According to sX-LDA, the aluminum indium bromide AlIn3Br12 [C2] (+1.6% isotropic strain within the (100) plane) has a calculated band gap of 3.40 eV. At the HSE06+D3 level, Ga7AlTeSe7 [P3m1] (ε_[1-100] = +0.5%, uniaxial) shows a calculated band gap of 1.51 eV. At the DFT-HSE06 level, the Zr-Ag-Ga compound ZrAgGa [P6_3/mmc] shows a calculated band gap of 0.00 eV. At the HSE06+D3(BJ) level, Ti2Br5Cl [Amm2] (on the lattice of Zr2Br5Cl) shows a calculated band gap of 1.90 eV. According to TPSSh, CdGa2GeAs4 [I-42m] has a calculated band gap of 0.68 eV. According to DFT-PBEsol, the Hf-Ru-Rh-In compound HfRuRhIn [P4_2/mmc] has a calculated band gap of 0.00 eV. At the M05-2X level, Cd3Zn3Se5Te [P3m1] (+0.8% isotropic strain within the (0001) plane) shows a calculated band gap of 3.79 eV. At the HISS level, the gold indium selenide AuInSe2 [R-3m] shows a calculated band gap of 0.00 eV. At the HSE06+D3 level, Sb2Se2Te [R-3m] (ε_[11-20] = -1%, uniaxial) shows a calculated band gap of 0.81 eV. At the DFT-HSE06 level, the Ta-Ni-Pt compound Ta6NiPt [Pm-3] shows a calculated band gap of 0.00 eV. At the DFT-HSE06 level, the indium telluride In7Te [Fm-3m] (+1.5% strain along [110], no Poisson relaxation) shows a calculated band gap of 0.00 eV. According to PBEsol+DMFT, the tantalum niobium chromium nitride TaNb2CrN4 [R3m] has a calculated band gap of 0.00 eV. At the DD-r2SCANH level, Mg3SiS2F6 [P-3m1] shows a calculated band gap of 6.49 eV. At the B3LYP level, silicon disulfide [C2/m] shows a calculated band gap of 2.24 eV. According to DFT-HSE06, Ba6Mn2N6O [R-3] has a calculated band gap of 0.00 eV. According to DFT-HSE06, Ge3SSe2Te3 [P3m1] has a calculated band gap of 0.00 eV. At the DFT (LDA) level, the potassium gallium arsenide K2Ga2As3 [P2_1/c] (+2.25% strain along [100], no Poisson relaxation) shows a calculated band gap of 0.77 eV. According to DFT-PBEsol, the lanthanum yttrium scandium phosphide LaY2ScP4 [Imma] (Imma site ordering, fraction of unlike pairs = 46%) has a calculated band gap of 0.00 eV. As measured, PbO (orthorhombic, Pbcm) at ambient pressure has a band gap of 2.67 eV (300 K, indirect). According to DD-RSH-CAM, beta-lead(II) oxide [Pbcm] (pressure: 1 GPa) has a calculated band gap of 3.14 eV. At the DFT-HSE06 level, terbium monotelluride [Fm-3m] ((110) biaxial strain, ε∥ = +2%, ε⊥ = 0) shows a calculated band gap of 0.00 eV. According to DFT-HSE06, PbMgAsO4F [C2/c] (in the unit cell of CaMgAsO4F) has a calculated band gap of 4.70 eV. According to DFT-HSE06, K2MnGeF6 [R-3] ((0001) biaxial strain, ε∥ = +2%, ε⊥ = 0) has a calculated band gap of 4.18 eV. At the DFT-HSE06 level, the Ti-Ga compound Ti3Ga [Cmcm] (in the unit cell of Ti3Pb) shows a calculated band gap of 0.00 eV. At the DFT-HSE06 level, titanium carbide [P6_3/mmc] (pressure: 2 GPa) shows a calculated band gap of 0.00 eV.